Simulation summary

V₂Os₃Si₂ (R3m, #160) was studied in r2SCAN, where its V 3d partial density of states at the Fermi level per eV per V atom equals 0.093, its Os 5d partial density of states at the Fermi level per eV per Os atom equals 0.034 and its Si 3p partial density of states at the Fermi level per eV per Si atom equals 0.007.
Within r2SCAN, Ni₅GaSe₈ (F4̄3m, #216) is found to have a Ni 3d partial density of states at the Fermi level per eV per Ni atom of 0.41, a Ga 4s partial density of states at the Fermi level per eV per Ga atom of 0.009, a Ga 4p partial density of states at the Fermi level per eV per Ga atom of 0.031 and a Se 4p partial density of states at the Fermi level per eV per Se atom of 0.32.
Mg₂HfRh₃ (P3̄m1, #164) was studied in r2SCAN, where its Hf 5d partial density of states at the Fermi level per eV per Hf atom equals 0.28 and its Rh 4d partial density of states at the Fermi level per eV per Rh atom equals 0.21.
ScPd₁₄In (P4/mmm, #123) was studied in r2SCAN, where its Sc 3d partial density of states at the Fermi level per eV per Sc atom equals 0.15, its Pd 4d partial density of states at the Fermi level per eV per Pd atom equals 0.98, its In 5s partial density of states at the Fermi level per eV per In atom equals 0.086 and its In 5p partial density of states at the Fermi level per eV per In atom equals 0.20.
La₄FeSn (P1̄, #2) was studied in r2SCAN, where its La 5d partial density of states at the Fermi level per eV per La atom equals 0.69, its La 4f partial density of states at the Fermi level per eV per La atom equals 0.081, its Fe 3d partial density of states at the Fermi level per eV per Fe atom equals 0.47, its Sn 5s partial density of states at the Fermi level per eV per Sn atom equals 0.023 and its Sn 5p partial density of states at the Fermi level per eV per Sn atom equals 0.20.
Within r2SCAN, Cu₃Au₇Al₂ (P1̄, #2) is found to have a Cu 3d partial density of states at the Fermi level per eV per Cu atom of 0.091, an Au 5d partial density of states at the Fermi level per eV per Au atom of 0.071 and an Al 3p partial density of states at the Fermi level per eV per Al atom of 0.40.
Cs₃Ag₂ScF₉ (P3̄m1, #164) was studied in r2SCAN, where its Ag 4d partial density of states at the Fermi level per eV per Ag atom equals 0.94, its Sc 3d partial density of states at the Fermi level per eV per Sc atom equals 0.022 and its F 2p partial density of states at the Fermi level per eV per F atom equals 0.12.
Within r2SCAN, PdTe₂ (Pa3̄, #205) is found to have a Pd 4d partial density of states at the Fermi level per eV per Pd atom of 0.32, a Te 5s partial density of states at the Fermi level per eV per Te atom of 0.026 and a Te 5p partial density of states at the Fermi level per eV per Te atom of 0.42.
LaInGe (Cmcm) was studied in r2SCAN, where its La 5d partial density of states at the Fermi level per eV per La atom equals 0.35, its La 4f partial density of states at the Fermi level per eV per La atom equals 0.088, its In 5s partial density of states at the Fermi level per eV per In atom equals 0.059, its In 5p partial density of states at the Fermi level per eV per In atom equals 0.11, its Ge 4s partial density of states at the Fermi level per eV per Ge atom equals 0.020 and its Ge 4p partial density of states at the Fermi level per eV per Ge atom equals 0.40.
Ca₂Pt₅Ga₄ (Fmmm, #69) was studied in r2SCAN, where its Ca 3d partial density of states at the Fermi level per eV per Ca atom equals 0.21, its Pt 5d partial density of states at the Fermi level per eV per Pt atom equals 0.17, its Ga 4s partial density of states at the Fermi level per eV per Ga atom equals 0.055 and its Ga 4p partial density of states at the Fermi level per eV per Ga atom equals 0.29.
Within r2SCAN, Sr₈GaGe₂ (C2/m, #12) is found to have a Sr 4d partial density of states at the Fermi level per eV per Sr atom of 0.35, a Ga 4s partial density of states at the Fermi level per eV per Ga atom of 0.024, a Ga 4p partial density of states at the Fermi level per eV per Ga atom of 0.28, a Ge 4s partial density of states at the Fermi level per eV per Ge atom of 0.014 and a Ge 4p partial density of states at the Fermi level per eV per Ge atom of 0.11.
Ba6Ga2NF (Fm-3m) was studied in r2SCAN+rVV10, where its Ba 5d partial density of states at the Fermi level per eV per Ba atom equals 0.50, its Ga 4s partial density of states at the Fermi level per eV per Ga atom equals 0.018, its Ga 4p partial density of states at the Fermi level per eV per Ga atom equals 1.24, its N 2p partial density of states at the Fermi level per eV per N atom equals 0.018 and its F 2p partial density of states at the Fermi level per eV per F atom equals 0.002.